DFT results

Q: What does TASK give for an interstitial H atom close to the interface of a-Al2O3 with bixbyite-type In2O3(001) (2.1 Å into the bixbyite In2O3 from interface 1, bonded to 1 O at charge +1, bonded to 1 In at charge -1) (remark: one site in one model; one charge is only metastable; its depth differs with its charge; the same calculation in HSE06 missed its lab check)?
A: The E(+1/0) − EV in bixbyite In2O3 is 4.79 eV.